The Niᵢ–In_Si center in c-silicon (charge -1, atom: In with 4 Si at 2.53 Å and 1 Ni at 3.07 Å, part of the defect) was studied in HSE06 ΔSCF on r2SCAN geometries (remark: such values missed their lab check, which had only other elements; one k-point can split like atoms by about 0.3 eV), where its In 3d core-level shift with respect to In_Si in the -1 charge state equals 0.07 eV.
The Zr_Al–Hf_Al center in sapphire (aluminium oxide) (ground-state structure at each charge state q) was studied in HSE06 (remark: not checked against measurements), where its defect relaxation volume in charge state -1 at EF = E_VBM equals 25.9 Å³ and its relaxation volume (charge state -1, electron reservoir at the CBM) equals 17.7 Å³.
Within r2SCAN, a Ga atom (bonded to 5 O; 3.07 Å from the defect) at interstitial H (charge +1; as a hydroxyl; nearest metals Ga at 2.5 Å, Ga at 2.5 Å, Ga at 2.7 Å, Ga at 2.9 Å and Ga at 3.1 Å) in amorphous Ga₂O₃ (remark: not checked against measurements; a learned potential made the glass; without the cell's charged background, about 0.2 eV higher per unit of positive charge; with the core hole its sign may differ) is found to have an initial-state gallium 1s core-electron binding energy minus its mean value in the film without defects of -0.24 eV and a ΔEB(Ga 1s, initial state) with respect to the same site in the defect-free cell of -0.02 eV.
Within PBEsol ΔSCF on r2SCAN+rVV10 geometries, a C atom (in C2H2; bonded to H and C, and to C of the surface) of reacted C2H2 (turned into C3H5 (with CH3 from the slab, on Si)) on α-cristobalite SiO2(101) with 2.4 OSiMe3 and 2.4 OH per nm² (coverage 0.61 per nm²) (remark: not checked against measurements; one of several forms of this termination; other products may be lower) is found to have a BE(C 1s) − BE(C 1s of C bonded to H and C in gaseous C₂H₂) of -2.19 eV.
An O atom (bonded to 2 In and 2 Zn at 1.94 to 2.15 Å) in amorphous indium gallium zinc oxide with an atomic ratio of In:Ga:Zn = 2:1:2 (sample 5, generated by quenching, no defect introduced) was studied in HSE06 on r2SCAN geometries (remark: such values missed their lab check; a learned potential made the glass), where its C_Q (e²qQ/h) of ¹⁷O equals -1.60 MHz.
Within r2SCAN+rVV10, Pca2₁ Hf₀.₅Zr₀.₅O₂ with Ge on 6.25% and Ce on 6.25% of the cation sites (zero stress, one Hf₁₄Zr₁₄Ge₂Ce₂O₆₄ SQS supercell, coherent switching, oxygen moving across the cation planes, Pbcm pathway) is found to have a mean anion displacement relative to the cations of 0.801 Å and an average effective charge carried by an anion during switching of -2.04 e.
A C atom (in CH3; bonded to 3 H, and to Ti of the surface; one of 2 alike) of the adsorbed product of the step InMe2* → InMe* + Me* (earlier: InMe3 dissociates at its bond to Me) on clean (100) surface of TiN (coverage 0.86 × 10¹⁴ cm⁻²) was studied in r2SCAN+rVV10 (remark: the program warned about the relaxation's electronic state; the product may have lower forms), where its bond distance R(C–H) equals 1.10 Å, its C–Ti bond length to the surface equals 2.16 Å and its z coordinate relative to the highest non-hydrogen atom of the slab without adsorbate equals 2.3 Å.
Within r2SCAN, an O atom (bonded to 4 In; 2.88 Å from the defect) at an O vacancy (charge +2; the missing O was bonded to 3 In; nearest metals In at 2.1 Å, In at 2.2 Å, In at 2.4 Å, In at 2.8 Å and In at 3.3 Å) in amorphous In₂O₃ (remark: not checked against measurements; a learned potential made the glass; without the cell's charged background, about 0.2 eV higher per unit of positive charge; with the core hole its sign may differ) is found to have an initial-state oxygen 1s core-electron binding energy minus its mean value in the film without defects of 0.45 eV and a ΔEB(O 1s, initial state) with respect to the same site in the defect-free cell of 0.17 eV.
Within optB88-vdW//rev-vdW-DF2, H₂ adsorbed on a Rh(111) slab already carrying 2.5 Me-amd per nm² (1.57 nm² cell, Me-amd: N,N'-dimethylacetamidinate) (remark: the same calculation in rev-vdW-DF2 missed its lab check on clean surfaces; it may split as it lands) is found to have an adsorption energy E_ads (negative = bound) of -0.29 eV.
a vacant O site with 2 N occupying 2 adjacent O sites, near the amorphous La₂O₃/amorphous SiO₂ interface (0.5 angstroms inside the La₂O₃ (amorphous) from interface 1) was studied in r2SCAN (remark: one site in one model; shallow levels aren't counted), where its lowest-formation-energy charge state with the Fermi level at the valence band edge of amorphous La₂O₃ equals 2 e and its stable charge state at the CBM of amorphous La₂O₃ equals -2 e.
the second intermediate in the aqueous cleavage of the Si-N bond of Si(NH₂)₂(OH)-N(SiH₃)₂ (a cluster model of silicon nitride) by H₃PO₄ with H₃O⁺ (3 further explicit waters, etchant at 1 mol/L, its parts already together, associative path; at this point: adduct) was studied in ωB97M-V/SMD//B3LYP-D4, where its Wiberg bond order between the central Si and the leaving N equals 0.71, its IAO partial charge of the central Si equals 1.79 e and its IAO charge on the leaving N equals -1.34 e.
An N atom (bonded to 2 C and Si) of intact adsorbed SiH(NMe2)3 on bare monoclinic HfO2(-111) (coverage 0.76 per nm²) was studied in r2SCAN ΔSCF on r2SCAN+rVV10 geometries (remark: its lab check passed, but had no case like this), where its N 1s core ionization energy (relative to the vacuum level of the surface with no adsorbate, calibrated using one experimental peak) equals 403.37 eV.
Within ωB97M-V//ωB97X-D3(BJ), the reactant complex of the gas-phase ligand exchange Ti(CH3)Cl3 + AlCl3 → TiCl4 + Al(CH3)Cl2 (singlet) (remark: not checked against measurements) is found to have a relative enthalpy at 298 K (vs. separated reactants) of -72.0 kJ/mol.
Ba-substituted polar orthorhombic Hf₀.₂₅Zr₀.₇₅O₂ with Ba on 3.12% of cation sites and 1.56% of the O sites vacant to compensate it (cell and ions relaxed to zero stress, single Zr₂₄Hf₇BaO₆₃ SQS cell) was studied in r2SCAN+rVV10, where its mean Z* of Ba equals 2.86 e, its mean Z* of Zr equals 5.32 e, its mean Z* of Hf equals 5.29 e and its mean Z* of O equals -2.66 e.
A Si dangling bond (backed by three Si, a model of the Pb1 centre) near the interface of Si₄O₅N₂ on Si(001) (1.0 Å into the Si from interface 2, total charge +1, reaction: Si-H → H in one of that atom's back bonds) was studied in HISS (remark: one path at one site in one model; the bonds that change differ from those named; the same calculation in HSE06 missed its lab check), where its relative energy of the transition state, referenced to the neutral passivated site and a Si VBM hole equals 1.80 eV and its final-state energy vs. neutral passivated site plus a hole at EV of Si equals 1.29 eV.
Within HSE06 ΔSCF on r2SCAN+rVV10 geometries, a W atom (bonded to 6 F, and to N of the surface) of intact adsorbed WF6 on F- and NH-terminated amorphous Si₃N₄ (4.3 and 4.3 per nm², respectively) (coverage 0.86 × 10¹⁴ cm⁻²) (remark: its lab check passed, but had no case like this; one small patch, and a learned potential made the glass; the surface is metastable, as it has a lower form; its calibration, in a metal, may not carry over; at best metastable, as a reacted form is lower; less sure, as electrons probably drifted into a level that the hole pulls down; functionals disagree widely; less sure for a transition metal in a compound) is found to have a W 4f7/2 core ionization energy (relative to the vacuum level of the surface with no adsorbate, calibrated using one experimental peak) of 43.19 eV.
Within r2SCAN, N on Si's site near the interface of SiO2 on Si(001) (1.5 Å into the Si from interface 2, at a site bonded to 2 O + 2 Si) (remark: one site in one model; one charge is only metastable; a nearby site is lower; a lower state of another sort isn't counted; includes a wider rearrangement of the stack; its rebonding leaves an atom further out short of a bond; the same calculation in HSE06 missed its lab check) is found to have a Fermi energy relative to the Si VBM at which charge states -1 and -2 are equally stable of 3.53 eV and a Fermi energy relative to the Si VBM at which charge states -1 and -3 are equally stable of 2.35 eV.
Within r2SCAN ΔSCF, an O atom (bonded to 1 Al at 1.93 Å, 2 Hf at 2.10 to 2.16 Å and 1 Mo at 2.33 Å; bonded to the added Al; 1.6 Å into the monoclinic HfO2(010) from the electrode's outer plane) at Al on Mo's site (in the electrode's outer plane) in a stack of Mo(110)/m-HfO₂(010)/Mo(110) MIM stack (remark: atoms' shifts narrowly missed their lab check; one small model of the interface; the oxide's binding energies are probably too high) is found to have an O 1s core-electron binding energy (CEBE) from the Fermi level, with one-line calibration to experiment of 530.96 eV.
Within r2SCAN, the Sc_Nb defect in B-niobia (No. 15) is found to have a magnitude of the Sc displacement from its lattice site for defect charge 0 of 0.13 Å.
Within HSE06, B on Si's site with added H near the interface of pseudomorphic Si0.75Ge0.25 on Si(001) (7.6 angstroms inside the Si₀.₇₅Ge₀.₂₅ from interface 1) (remark: one site in one model; not checked against measurements) is found to have a binding energy with respect to free atomic hydrogen (positive if favorable) for a Fermi level at the Si₀.₇₅Ge₀.₂₅ valence band edge of 2.02 eV, an Eb vs. free H atom (EF = Ev + Eg/2 in Si₀.₇₅Ge₀.₂₅, > 0 if bound) of 1.56 eV and an E_bind(H) (isolated-atom reference, exothermic positive, EF = E_CBM of Si₀.₇₅Ge₀.₂₅) of 1.11 eV.
Within DD-RSH-CAM, the W_In defect in indium aluminum phosphide InAlP₂ (No. 115) is found to have a zero-phonon energy for hole capture at a centre of charge 0 of 1.38 eV, a dFC (hole capture, initial charge state 0) of 0.23 eV, a ⟨ħω⟩ (h⁺ capture, initial q = 0) of 36 meV, a lower-bound estimate of the Huang–Rhys parameter S for hole trapping in charge state 0 of 6.4, a classical activation barrier to radiationless hole capture at a centre of charge 0 of 1.41 eV and a peak photon energy emitted if hole capture by the 0 charge state is radiative of 1.14 eV.
CH₃C(CH₂)NH₂ on Pt(111) was studied in rev-vdW-DF2 (remark: this method missed its lab check), where its adsorption energy E_ads (negative = bound) equals -2.05 eV and its formation energy relative to CH₄(g), NH₃(g) and H₂(g) equals 1.19 eV.
Within HSE06, a Ga vacancy near the interface of Al2O3 on In0.5Ga0.5As(110) (5.0 Å into the In0.5Ga0.5As from interface 1, the upper (110) face of In0.5Ga0.5As against Al2O3, at a site bonded to 4 As) (remark: one site in one model; a metastable level; not converged with the cell's size; this method missed its lab check; includes rebonding) is found to have a Franck–Condon (vertical) charge transition level, -2 → -1, above the In₀.₅Ga₀.₅As valence band edge of -0.02 eV, a structural relaxation energy after vertical charging, q = -2 to q = -1 of 0.19 eV and a ΔQ = (Σ mi ΔR_i²)^½ between charge states -1 and -2 of 22.8 amu^½ Å.
Within r2SCAN+rVV10, the ligand transfer F* + Al(CH3)3 → CH3* + AlF(CH3)2, which hands CH3 to a top Hf atom (originally bonded to 6 F) on amorphous HfOF₂ (1.39 nm² slab cell) (remark: not checked against measurements; one site of one small amorphous model) is found to have an adsorption energy E_ads prior to reaction, with negative values for exothermic adsorption of -1.47 eV, a reaction energy from the separated reactants to the separated products of 0.23 eV, a final-state energy before desorption, relative to the separated reactants of -1.81 eV and a ΔE_des of the gaseous product of 2.04 eV.
Within r2SCAN, a near-interface In vacancy at HfO₂ on In-terminated InAs(001) (3.5 Å into the InAs from interface 2, the lower cation-terminated (001) face of InAs against HfO2, at a site bonded to 4 As) (remark: one site in one model; one charge is only metastable; not converged with the cell's size; the same calculation in HSE06 missed its lab check) is found to have an Et − Ev (0/-1), InAs of 0.01 eV and an Et − Ev (-1/-2), InAs of 0.63 eV.
An ordered monolayer of the phosphonic acid C10H6F17O3P (R-PO(OH)2 → RPO3H* + ½ H2, R = 1H,1H,2H,2H-perfluorodecyl) on bare Ti(0001) (2.25 molecules per nm², 1 per cell) was studied in rev-vdW-DF2 (remark: not checked against measurements; r2SCAN+rVV10's magnetism here may be an artefact), where its work function of the surface without the monolayer equals 4.57 eV.
the gas-phase protolysis SnH2Cl2 + H2 → SnH3Cl + HCl was studied in ωB97X-D3(BJ), where its entropy of activation at 298 K with respect to the free reactants (singlet channel, 1 bar standard state) equals -110.9 J/(mol K) and its ZPVE term in the enthalpy barrier for the singlet channel with respect to infinitely separated reactants equals 7.8 kJ/mol.
Fe-doped wurtzite AlN with Fe on 8.33% of cation sites (fully relaxed, single Al₄₄Fe₄N₄₈ SQS, single domain) was studied in r2SCAN+rVV10 (remark: this method missed its lab check), where its piezoelectric charge coefficient (d33) equals 5.2 pm/V, its piezoelectric charge coefficient (d31) equals -2.2 pm/V, its piezoelectric charge coefficient (d15) equals -2.5 pm/V and its d33,f (clamped film, along c) equals 3.90 pm/V.
Within r2SCAN, the Oᵢ–Hᵢ center in zinc-blende SiGe (ordered alloy, total magnetic moment 0 μB for q = +1 and 1 μB for q = 0, metastable configuration for q = +1) (remark: one charge is never the lowest (negative U); such energies were too low in their lab check) is found to have a vertical emission energy for radiative capture of an electron by the defect in charge state +1 of 0.11 eV and a vertical valence-band-to-defect transition energy, initial charge +1 of 0.66 eV.
the reaction Ti(CH3)2Cp2* → Ti(CH3)Cp2* + CH3* on Si-terminated C54-TiSi2(111) precovered with 13.2 H per nm² (slab cell with a surface area of 1.82 nm²) was studied in harmonic transition-state theory on rev-vdW-DF2 (remark: this method missed its lab check on clean surfaces' barriers; the layer has a lower arrangement that the search missed; the surface itself rearranges; counts from the reactant's rearranged layer; the top may be too high, as its layer is in a higher form than the reactant's; the search may have missed a lower arrangement of the layer; may include a further rebuilding of the surface; any barrier to entering the layer is left out; only an estimate, as no saddle converged; may be too fast, as any rise to the separated fragments isn't counted), where its log₁₀ of the reaction probability per gas-surface collision at 300 °C, without blocking by the layer equals -7.6.
Within PBEsol on rescaled r2SCAN geometries, the Si-Si pair (Si on Ru's site) in Ru (P63/mmc) (96-site supercell, 5.02 Å apart, on lattice sites 5.06 Å apart, sharing 1 host neighbour) (remark: the same calculation in r2SCAN missed its lab check on indium's pairs in Cu and Ag; the interaction reaches far, so further shells and periodic images may matter) is found to have a pair binding energy (positive when binding is favorable) of 0.088 eV.
Within PBEsol on HSE06 geometries, the Cr_Al defect in wurtzite aluminum nitride (No. 186) (charge -2, spin 5/2, about C3v symmetry, nucleus: Al with 4 N at 1.88 to 1.89 Å, 5.1 Å from the atom with the most spin) (remark: the isotropic part lacks core polarization) is found to have an a_iso(²⁷Al) of 3.19 MHz and an axial part b of the aluminum-27 hyperfine interaction (A∥ = A_iso + 2b) of 0.28 MHz.